Computed values

At the HSE06 on r²SCAN geometries level, an H atom (neighbours In at 1.96 Å (which has 5 O), In at 2.01 Å (5 O), In at 2.39 Å (5 O); nearest O at 2.57 and 2.76 Å) at an O vacancy holding two H (charge +2; as one H on metal and a hydroxyl; the missing O was bonded to 4 In; nearest metals In at 2.0 Å, In at 2.1 Å, In at 2.4 Å, In at 2.6 Å and In at 3.5 Å) in amorphous In-Zn-O with In:Zn = 1:1 (remark: such values missed their lab check, which had only other elements; a learned potential made the glass) shows a ²H quadrupole coupling constant C_Q of 0.047 MHz and an electric field gradient asymmetry parameter of 0.33.

At the PBEsol + non-self-consistent spin-orbit coupling on rescaled r²SCAN geometries level, a free-standing 0.86 nm thick (0001) film of Os (P63/mmc) (4 atomic layers, 300 K, current along [11-20]) (remark: not checked against measurements) shows a ballistic conductance per unit width of 15.9 G₀/nm, a Sharvin conductance per unit area of 1.43 ×10¹⁵ S/m², a bulk-normalized ballistic conductance per area of 1.27 and a relative conductivity σ/σ_bulk (constant-τ approximation, same τ for both) of 1.06.